LiNpO4 (space group R-3m), element: Li by r2SCAN, harmonic => lowest zone-center optical phonon frequency from r2SCAN (imaginary modes shown as negative) 104 cm^-1, r2SCAN wavenumber of the highest optical mode at Γ excluding the non-analytical term 785 cm^-1, minimum r2SCAN phonon frequency at cell-doubling zone-boundary points (negative if imaginary) 53 cm^-1, frequency of the most unstable phonon mode from r2SCAN (negative, or 0 if all modes are stable) 0 cm^-1, phonon cutoff frequency from r2SCAN 920 cm^-1, avg. phonon freq. (DFT, r2SCAN) 334 cm^-1
BaSeS (space group P-1) by r2SCAN+rVV10 => net magnetization 0.00 μB per atom
Nb2PTe2 (space group R-3m) by r2SCAN+rVV10, from the Fermi surface => average Drude plasma frequency 3.48 eV
NaBa2Pt (space group R-3m) by r2SCAN meta-GGA => net magnetization 0.00 μB per atom